amorphous indium-zinc oxide (1:2 In:Zn), Zn atom (bonded to 3 O; to 4 O without the defect; 2.65 Å from the defect) at an O vacancy (charge +2; the missing O was bonded to 2 In and 2 Zn; nearest metals Zn at 2.2 Å, In at 2.5 Å, Zn at 2.6 Å, In at 2.6 Å and Zn at 3.3 Å) by r²SCAN (remark: such values missed their lab check; a learned potential made the glass) => ⁶⁷Zn quadrupole coupling constant (C_Q) 57.1 MHz, ηQ 0.14
amorphous indium-zinc oxide (1:5 In:Zn), Zn atom (neighbours O at 1.97, 1.98 and 2.01 Å; H at 1.64 Å; nearest metal Zn at 2.93 Å; 1.64 Å from the defect) at an O vacancy holding one H (charge -1; as H on metal; the missing O was bonded to 2 In and 2 Zn; nearest metals Zn at 1.8 Å, Zn at 2.0 Å, In at 2.3 Å, In at 2.7 Å and Zn at 3.4 Å) by LAK on r²SCAN geometries (remark: such values missed their lab check; a learned potential made the glass; it may ionize in a larger cell; metals trap two of the electrons, and in HSE06 such forms are almost never as stable as charge +1) => ⁶⁷Zn quadrupole coupling constant (C_Q) -9.1 MHz, ηQ 0.35
amorphous Ga-Zn oxide (Ga:Zn = 1:5), Zn atom (bonded to 4 O at 1.94 to 2.04 Å) (the higher in coupling of 2 such), defect-free, quenched sample 6 by LAK on r²SCAN geometries (remark: such values missed their lab check; a learned potential made the glass) => ⁶⁷Zn quadrupole coupling constant (C_Q) 16.5 MHz